Calculations on an orthorhombic La2TiO5 (100)/tetragonal CuGaSe2 (110) stack, fit 2 with r2SCAN+rVV10 with HSE06 band edges yield a valence band step from the substrate to the film of -2.60 eV and a conduction band step from the substrate to the film of 1.13 eV. Calculations on Cmc21 Ca3Ti2O7(100) on I4/mmm BaO2(001) with r2SCAN+rVV10 with HSE06 band edges yield a valence band step from the substrate to the film of -0.222 eV and a conduction band step from the substrate to the film of -0.0464 eV.